Calculated properties

We ran r2SCAN+rVV10 on CF2 adsorbed on amorphous HfO2 with 6.7 F per nm² (coverage 0.84 per nm², intact) (remark: not checked against measurements; one small patch, and a learned potential made the glass; the surface is metastable, as it has a lower form; at best metastable, as a reacted form is lower in r2SCAN+rVV10; a bond of the surface opens) and found that its adsorption energy E_ads (negative = exothermic) is -1.46 eV.
We ran r2SCAN+rVV10 on one Ne atom in P-doped silica glass (PSG, atomic P/Si = 1/8, Si₃₂P₄O₇₄ supercell) (at one cell's lowest site, centred 2.95 Å from the nearest atom of the undisturbed glass, closest contact Ne to O 2.96 Å) (remark: not checked against measurements; the glass is a bond-switching model) and found that its insertion energy (from the gas phase, negative when bound) is -0.16 eV and its vibrational zero-point contribution to the solution energy E_sol is 0.01 eV.
When an O atom (neighbours In at 2.10 Å (which has 4 O), In at 2.14 Å (6 O), In at 2.17 Å (5 O), In at 2.52 Å (6 O); 2.51 Å from the defect) at an O vacancy holding one H (charge 0; as H on metal; the missing O was bonded to 3 In; nearest metals In at 1.6 Å, In at 2.1 Å, In at 2.4 Å, In at 3.1 Å and In at 3.8 Å) in amorphous In2O3 is calculated with r2SCAN (remark: not checked against measurements; a learned potential made the glass; this form is never the stable one in HSE06), the ¹⁷O isotropic hyperfine coupling constant is -63.4 MHz, the ¹⁷O hyperfine principal value (smallest in magnitude) is -52.6 MHz, the ¹⁷O hyperfine principal value (intermediate in magnitude) is -52.8 MHz and the oxygen-17 principal hyperfine parameter A of largest magnitude is -84.8 MHz.
When the aqueous cleavage of the Si-N bond of SiF3-N(SiH3)2 (a cluster model of silicon nitride) by acid hydrolysis with H3O⁺ (3 further explicit waters, etchant at 1 mol/L, associative path) is calculated with ωB97M-V/SMD//B3LYP-D4 (remark: this method missed its lab check; ωB97M-V's Si-N barriers are far below those from measured etch rates), the overall free-energy barrier ΔG‡ (25 °C, largest climb from the reactants or any earlier minimum) is 70.7 kJ/mol, the log10 of the Eyring rate constant per bond (s⁻¹) at 25 °C and 1 M etchant is 0.4 and the common logarithm of the per-bond second-order rate constant k_2 in L mol⁻¹ s⁻¹ (Eyring theory, 25 °C, infinite dilution) is 0.4.
We ran ωB97X-D3(BJ) on gaseous PCl2(NCO)⁺ (doublet, cation of: dichloro(isocyanato)phosphine) and found that its distance from the phosphorus centre to a ligand chlorine atom is 1.947 Å, its P–N interatomic distance is 1.599 Å, its Cl–P–Cl angle is 110 deg and its Cl-P-N bond angle is 110 deg.
When an O atom (bonded to 1 In and 2 Ga; 3.02 Å from the defect) at interstitial H (charge -1; as a hydroxyl; nearest metals Ga at 2.5 Å, Zn at 2.5 Å, Ga at 2.9 Å, Zn at 2.9 Å and Zn at 3.2 Å) in low-density amorphous structure of InGaZnO₄ at 4.75 grams per cubic centimetre is calculated with r2SCAN (remark: such values missed their lab check; a learned potential made the glass; metals trap two of the electrons, and in HSE06 such forms are almost never as stable as charge +1; includes a lasting rearrangement of the glass), the ¹⁷O QCC (C_Q) is 5.32 MHz and the electric field gradient asymmetry parameter is 0.61.
We ran optB88-vdW//rev-vdW-DF2 on the elementary step CH₃CH₂OH* + Cl* → CH₃CH₂O* + HCl* on Mo(110) (remark: not checked against measurements) and found that its reaction energy for separately adsorbed reactants and products is 0.84 eV.
We ran r2SCAN with spin–orbit coupling + Boltzmann transport with a constant relaxation time on LiMg₂Ga [Fm3̄m] (r2SCAN structure) (remark: the same calculation in r2SCAN missed its lab check on Hall coefficients for a constant mean free path) and found that its ordinary R_H at 295 K (low-field limit, negative if electron-like) is 7.43 ×10⁻¹⁰ m³/C.
We ran r2SCAN on interstitial cobalt diffusion in TiB₂ [P6/mmm] (remark: not checked against measurements) and found that its migration barrier within the (001) plane is 0.22 eV and its activation energy for migration in three dimensions is 1.87 eV.
When tetrakis(dimethylamido)hafnium adsorbed on a full inhibitor layer of benzenethiol (bound by PhSH → C6H5* + S* + ½ H2; 2.0 per nm²) on W (110), bare (1.48 nm² cell, gas at 10 Pa) is calculated with transition-state theory on r2SCAN+rVV10 (remark: not checked against measurements; with estimated vibrations), the log₁₀ of the equilibrium fractional surface coverage of the undissociated molecule at 250 °C, reactions excluded is -6.4.
When the etch step (*Ge)2(*SiH)SiH + H2O2(g) → (*Ge)2SiH(OH) + *SiH(OH) (H2O2 breaking the Si-Si dimer bond; Ge in place of two of the site's Si neighbours) on Si(100)-(2×1) surface with every surface dimer terminated by one H per atom (1.18 nm² cell) is calculated with rev-vdW-DF2//r2SCAN+rVV10 (remark: not checked against measurements; other bonds change too), the reaction energy with the separated reactants as the zero of energy is -4.77 eV.
When an O atom (bonded to 4 Zn; 3.04 Å from the defect) at an O vacancy holding two H (charge +2; as one H on metal and a hydroxyl; the missing O was bonded to 1 In and 3 Zn; nearest metals Zn at 1.9 Å, Zn at 2.2 Å, In at 2.3 Å, Zn at 2.8 Å and Zn at 3.1 Å) in non-crystalline In-Zn oxide of metal composition In:Zn = 1:5 is calculated with r2SCAN (remark: not checked against measurements; a learned potential made the glass; without the cell's charged background, about 0.2 eV higher per unit of positive charge; with the core hole its sign may differ), the initial-state O 1s binding energy relative to the average for oxygen in the defect-free film is 0.06 eV and the O 1s binding energy shift in the initial-state approximation, relative to the same atom without the defect is 0.32 eV.
We ran HSE06 on an O vacancy with 2 N in place of 2 O beside it near the interface of amorphous HfO₂ on amorphous In₂O₃ (2.0 Å into the amorphous HfO2 from interface 1) (remark: one site in one model; shallow levels aren't counted; a nearby site is lower; a lower state of another sort isn't counted; includes a wider rearrangement of the stack) and found that its stable charge state at the a-In₂O₃ VBM is 4 e and its stable charge state at the CBM of amorphous In₂O₃ is 2 e.
When the reaction O-H* + GaMe3 → O-GaMe2* + CH4 (first ligand exchange) on SiO₂ (amorphous, OH coverage 4.1 nm⁻²) (1.45 nm² cell) is calculated with rev-vdW-DF2//r2SCAN+rVV10 (remark: not checked against measurements; one patch of a glass that a learned potential made), the energy change on reactant adsorption (adsorbed minus separated) is -0.65 eV, the E(separated products) − E(separated reactants) is -1.62 eV, the E_rxn at the preferred site among those considered (non-interacting reactants to non-interacting products) is -1.69 eV, the E(adsorbed products before desorption) − E(separated reactants) is -1.70 eV and the E_des of the gas-phase product is 0.07 eV.
When P-doped 4H-SiC (P6₃mc, 3.0×10²¹ cm⁻³, 6.25% of C sites substituted) (periodic array of neutral dopants, site beside 4 Si (hexagonal), at the undoped r2SCAN lattice, site symmetry 3m, no spin-orbit coupling) is calculated with LAK on r2SCAN geometries (remark: not checked against measurements; another form is close in energy, and other methods may prefer it; its carriers are neither clearly free nor bound; the conduction band edge is ill-defined), the dopant-induced shift of the lowest CBM sublevel is -1.564 eV, the spectral weight of the lowest CBM-derived level is 16 %, the energy shift on doping of the second-lowest component of the split conduction band minimum is -0.184 eV, the spectral weight of the second-lowest level of the split conduction band edge is 14 %, the ΔE on doping (3rd-lowest sublevel of the split CB edge) is -0.066 eV and the spectral weight of the third-lowest level into which the conduction band edge splits is 47 %.
When the dissociation of adsorbed N₂H₄ into adsorbed NH₂NH and H on O-precovered Ru(0001) (11.8 O atoms per nm²) (1.02 nm² cell) is calculated with harmonic transition-state theory on optB88-vdW//rev-vdW-DF2 (remark: the same calculation in rev-vdW-DF2 missed its lab check on clean surfaces' barriers; any barrier to entering the layer is left out), the log10(s_r) at 300 °C, with s_r the reactive sticking coefficient without blocking by the layer is -3.1.